DFT results

Zr_Hf at the 180° domain wall on (010) in polar orthorhombic HfO2 (space group Pca2_1), tetragonal order parameter of equal sign on both sides, polar layers in registry, charge q = 0, defect at (0, 0, 0) referred to the nonpolar parent cell, 53 Å² of wall per defect / PBEsol on r2SCAN+rVV10 geometries (remark: not checked against measurements) / domain-wall binding energy of the defect (positive = bound) 0.024 eV / absolute difference in defect energy between the two domains 0.001 eV
the aqueous cleavage of the Ge-Si bond of Ge(OH)3-SiH3 (a cluster model of SiGe) by HF, 3 further explicit waters, etchant at 1 mol/L, associative path / ωB97M-V/C-PCM//B3LYP-D4 (remark: this method missed its lab check) / relative Gibbs energy of the pre-reactive complex (25 °C, separated reactants as zero) 30.4 kJ mol⁻¹ / Gibbs free energy of the first intermediate (adduct) relative to the separated reactants at 25 °C 40.4 kJ mol⁻¹ / G(INT2) − G(separated reactants) at 25 °C (bond broken, new group on the center) 183.4 kJ mol⁻¹ / product-complex free energy at 25 °C, referenced to the free reactants -11.3 kJ mol⁻¹
amorphous In-Ga-Zn oxide (In:Ga:Zn = 4:2:3), O atom (bonded to 3 In and 1 Zn; 2.97 Å from the defect) at interstitial H (charge -1; as a hydroxyl; nearest metals Zn at 2.3 Å, Zn at 2.5 Å, Zn at 2.7 Å, In at 2.7 Å and In at 2.8 Å) / LAK on r2SCAN geometries (remark: such values missed their lab check; a learned potential made the glass; it may ionize in a larger cell; metals trap two of the electrons, and in HSE06 such forms are almost never as stable as charge +1) / ¹⁷O C_Q 1.37 MHz
one additional B atom incorporated in an amorphous MoN matrix, in one cell, at the most stable site, with nearby atoms N 1.46, N 1.50, Mo 2.30, Mo 2.41, Mo 2.48, Mo 2.51, Mo 2.56, Mo 2.61 Å away / r2SCAN (remark: a learned potential made the glass) / QTAIM charge on B 1.02 e / partial atomic volume Ω_B (rough estimate) 1.4 Å³ / maximum atomic displacement in the host (occurring for N) 0.35 Å
H atom transfer from adsorbed CH3NCH to the Si-terminated TaSi2(10-12) surface, leaving CH2NCH* / harmonic transition-state theory on optB88-vdW//rev-vdW-DF2 (remark: the same calculation in rev-vdW-DF2 missed its lab check on barriers) / lg(k_fwd/s⁻¹) at 200 °C 0.5 / lg(k_fwd/s⁻¹) at 300 °C 2.7 / lg(k_fwd/s⁻¹) at 400 °C 4.2
gas-phase dissociation Ni(EtCp)H → NiH + EtCp / ωB97M-V//ωB97X-D3(BJ) (remark: not checked against measurements) / energy required to break the bond at T = 0 K 2.67 eV
bulk diffusion of Ag in fcc Au / PBEsol (remark: the same calculation in r2SCAN missed its lab check) / activation energy for migration of the Ag–vacancy pair on Au sites 0.69 eV
clean (0001) surface of cobalt, inhibitor layer of butanethiol (bound by BuSH → C4H9S* + ½ H2), 1.47 nm² supercell / rev-vdW-DF2//r2SCAN+rVV10 (remark: r2SCAN+rVV10 missed its lab check on layers' densities and losses) / incremental reaction energy per molecule from 4.1 to 4.8 molecules per nm² -1.96 eV / incremental reaction energy per molecule from 4.8 to 5.4 molecules per nm² -1.56 eV / incremental reaction energy per molecule from 5.4 to 6.1 molecules per nm² -1.62 eV / incremental reaction energy per molecule from 6.1 to 6.8 molecules per nm² 1.36 eV
gas-phase reaction GaCl2(OMe) → GaCl2 + OMe / PBE0-D3(BJ) (remark: not checked against measurements) / bond dissociation enthalpy, ΔH_298 332.4 kJ mol⁻¹ / molar reaction entropy Δ_rS_m at 298 K and 1 bar 163 J/(mol K)
hydroxylated α-Al2O3(0001) at 15.3 bridging OH per 100 Å² after adsorbing 2.9 HF per 100 Å², removal of one surface atom as H2O(g), 1.37 nm² surface cell / rev-vdW-DF2//r2SCAN+rVV10 (remark: not checked against measurements; a rebuilt layer, which a real surface needn't reach; an upper bound) / lowest-energy removal cost among the sites examined, any ligands taken off the surface 0.65 eV
LiZnGe [No. 187], r2SCAN lattice parameters and atomic positions / LAK + Boltzmann transport with a constant mean free path (remark: the same calculation in r2SCAN missed its lab check; so anisotropic that a polycrystal's value can lie far from the mean) / ordinary RH at 295 K (H ∥ a, low-field limit, negative if electron-like) 10.6 ×10⁻¹⁰ m³/C / normal Hall coefficient at 295 K in a weak magnetic field parallel to c (negative for n-type conduction) 4.96 ×10⁻¹⁰ m³/C / orientation-averaged normal Hall coefficient at 295 K (low field, negative for n-type conduction) 8.71 ×10⁻¹⁰ m³/C
diamond(111), with one H on each top C atom, reaction C-H* + Hf(NMe2)4 → C-Hf(NMe2)3* + HNMe2 (ligand exchange on a hydrogen-ended surface), 0.88 nm² surface cell / r2SCAN+rVV10 / ΔZPE of reaction (separated reactants → separated products) -0.04 eV
NbPd2 [No. 71], crystal structure from r²SCAN, cell edges a, b, c in order of increasing length / LAK + Boltzmann transport with a constant mean free path (remark: the same calculation in r2SCAN missed its lab check; the mean Hall coefficient's sign depends on the scattering that is assumed; so anisotropic that a polycrystal's value can lie far from the mean) / ordinary RH at 295 K (H ∥ a, low-field limit, negative if electron-like) -0.980 ×10⁻¹⁰ m³/C / low-field ordinary Hall constant at 295 K for a field applied along the b direction (positive if hole-like) -1.15 ×10⁻¹⁰ m³/C / normal Hall coefficient at 295 K in a weak magnetic field parallel to c (negative for n-type conduction) 1.02 ×10⁻¹⁰ m³/C / orientation-averaged normal Hall coefficient at 295 K (low field, negative for n-type conduction) -0.371 ×10⁻¹⁰ m³/C
amorphous SiO2 with 4.1 OH groups/nm², C atom (in a molecule with no bond to the surface; bonded to H, 2 C and Ru; one of 4 alike) of intact adsorbed tricarbonyl(1,3-cyclohexadiene)ruthenium, surface coverage 0.69 nm⁻² / HSE06 ΔSCF on r2SCAN+rVV10 geometries (remark: its lab check passed, but had no case like this; one small patch, and a learned potential made the glass; the surface is metastable, as it has a lower form) / binding energy Eb of the carbon 1s level with respect to the vacuum level of the surface without adsorbates (calibrated to one measured line) 289.78 eV
adlayer of C2H5 on the Al-terminated (110) surface of Al3Ta, surface cell area 1.4 nm² / r2SCAN+rVV10//rev-vdW-DF2 (remark: not checked against measurements) / average formation energy per adsorbate at a coverage of 0.7 nm⁻², relative to gas-phase CH4 and H2 1.18 eV / average formation energy per adsorbate at a coverage of 2.2 nm⁻², relative to gas-phase CH4 and H2 1.21 eV / average formation energy per adsorbate at a coverage of 2.9 nm⁻², relative to gas-phase CH4 and H2 1.22 eV / average formation energy per adsorbate at a coverage of 4.3 nm⁻², relative to gas-phase CH4 and H2 1.26 eV / average formation energy per adsorbate at a coverage of 5.0 nm⁻², relative to gas-phase CH4 and H2 1.30 eV / average formation energy per adsorbate at a coverage of 5.7 nm⁻², relative to gas-phase CH4 and H2 1.36 eV
reaction HI* → H* + I* on Si-terminated HfSi(210) (axes b < c < a) / harmonic transition-state theory on rev-vdW-DF2 (remark: this method missed its lab check on barriers; the saddle is mainly another motion than the bond's breaking) / lg(k_fwd/s⁻¹) at 200 °C 12.2 / lg(k_fwd/s⁻¹) at 300 °C 12.3 / lg(k_fwd/s⁻¹) at 400 °C 12.5 / log10 of the reverse rate constant in s⁻¹ at 300 °C, per site at unit coverages 1.3 / log10 of the reaction probability per incident gas molecule at 300 °C 0.0